r2SCAN+rVV10 gives TlICl (I4/mmm, No. 139) an electric field gradient V_zz at Tl of -2.18 ×10²¹ V/m², an asymmetry parameter η of the Tl EFG tensor of 0.00, an electric field gradient V_zz at I of 126 ×10²¹ V/m², an asymmetry parameter η of the I EFG tensor of 0.00, an absolute value of the nuclear quadrupole coupling constant of iodine of 2095 MHz and a frequency of the uppermost I NQR line of 629 MHz.
r2SCAN+rVV10 gives Cs2CeU2Se6 (C2/m) an electric field gradient V_zz at Cs of -10.2 ×10²¹ V/m², an asymmetry parameter η of the Cs EFG tensor of 0.09, an absolute value of the nuclear quadrupole coupling constant of cesium of 0.848 MHz and a frequency of the uppermost Cs NQR line of 0.182 MHz.
r2SCAN+rVV10 gives AgHI (C2/m, No. 12) an electric field gradient V_zz at Ag of -1.24 ×10²¹ V/m², an asymmetry parameter η of the Ag EFG tensor of 0.09, an electric field gradient V_zz at H of 3.24 ×10²¹ V/m², an asymmetry parameter η of the H EFG tensor of 0.00, an absolute value of the nuclear quadrupole coupling constant of hydrogen of 0.224 MHz and a frequency of the uppermost H NQR line of 0.168 MHz.
r2SCAN predicts that SrMgZn3 (P4_2/mmc, No. 131) has an electric field gradient V_zz at Sr of 1.67 ×10²¹ V/m², an asymmetry parameter η of the Sr EFG tensor of 0.00, an absolute value of the nuclear quadrupole coupling constant of strontium of 12.3 MHz, a frequency of the uppermost Sr NQR line of 2.05 MHz, an electric field gradient V_zz at Mg of 1.49 ×10²¹ V/m² and an asymmetry parameter η of the Mg EFG tensor of 0.06.